Relaxed structures from a DFT study of the reaction SiH3Cl* → SiH3* + Cl* on Si-terminated NbSi2(10-12) precovered with 6.5 Br per nm²

They can include metastable forms and reference structures, such as a clean host or a free molecule. Learned potentials proposed many of the starting structures, and made any amorphous part.

A slab (Br10Nb27Si60), relaxed in rev-vdW-DF2 with the first 45 atoms held:
97
Lattice="14.3393 0 0 -4.658 10.7008 0 0 0 22.5" pbc="T T F"
Si 10.837 1.617 6
Si 6.56 2.243 6.037
Si -0.275 5.184 6
Si 9.787 5.81 6.037
Si 2.952 8.751 6
Si -1.325 9.377 6.037
Si 13.782 0.504 6.487
Si 2.67 4.071 6.487
Si 5.897 7.638 6.487
Nb 8.364 0.541 6.881
Si 4.105 1.081 6.863
Nb 11.592 4.108 6.881
Si 7.332 4.648 6.863
Nb 0.479 7.674 6.881
Si 10.559 8.215 6.863
Nb 0.284 2.986 7.313
Nb 3.511 6.553 7.313
Nb 6.738 10.12 7.313
Nb 1.702 0.082 7.744
Nb 4.929 3.648 7.744
Nb 8.156 7.215 7.744
Si 9.119 3.031 7.763
Si -1.993 6.598 7.763
Si 1.234 10.165 7.763
Si 12.238 1.901 8.138
Si 1.126 5.468 8.138
Si 4.353 9.035 8.138
Si 6.803 2.023 8.588
Si 2.526 2.649 8.626
Si 10.03 5.59 8.588
Si 5.753 6.216 8.626
Si -1.082 9.157 8.588
Si 8.981 9.783 8.626
Si 9.748 0.911 9.076
Si -1.364 4.478 9.076
Si 1.863 8.045 9.076
Nb 4.331 0.947 9.47
Si 0.071 1.487 9.451
Nb 7.558 4.514 9.47
Si 3.298 5.054 9.451
Nb 10.785 8.081 9.47
Si 6.525 8.621 9.451
Nb 10.589 3.393 9.901
Nb -0.523 6.96 9.901
Nb 2.704 10.526 9.901
Nb 12.008 0.492 10.271
Si 5.077 3.422 10.326
Nb 0.898 4.078 10.34
Si 8.323 7.003 10.324
Nb 4.13 7.629 10.29
Si -2.802 10.583 10.35
Si 8.207 2.3 10.705
Si 11.389 5.874 10.686
Si 0.337 9.411 10.72
Si 1.757 6.683 11.118
Si 4.959 10.201 11.136
Si 12.846 3.07 11.199
Si 5.958 5.984 11.206
Si 9.169 9.567 11.24
Si 2.672 2.419 11.268
Si 8.933 4.895 11.742
Si 5.739 1.316 11.753
Si -2.143 8.454 11.773
Nb 0.236 1.38 12.035
Nb 3.567 4.993 11.963
Si -0.821 5.41 12.012
Nb 6.737 8.521 11.986
Si 2.606 8.99 12.105
Si 10.427 1.832 12.158
Nb 3.389 0.184 12.441
Nb 6.57 3.785 12.424
Nb 9.802 7.359 12.436
Nb 8.007 0.788 12.84
Nb 11.162 4.383 12.824
Si 12.207 0.2 12.868
Si 4.448 7.517 12.88
Nb 0.17 7.862 12.869
Si 1.266 4.9 12.974
Si 4.23 2.769 13.099
Si 7.43 6.34 13.13
Si -3.641 9.913 13.144
Si 8.85 3.118 13.499
Si -2.225 6.657 13.51
Si 1.056 10.192 13.49
Si 5.25 9.909 13.75
Si 12.479 2.377 13.827
Si 2.409 6.815 13.941
Br 0.677 2.964 14.358
Br 6.408 5.146 14.904
Br 9.771 8.664 14.936
Br 3.567 1.448 14.968
Br 9.896 4.197 15.3
Br -0.996 7.449 15.345
Br 6.921 0.3 15.351
Br 5.595 9.225 15.914
Br 12.341 1.624 16.013
Br 2.744 6.323 16.137
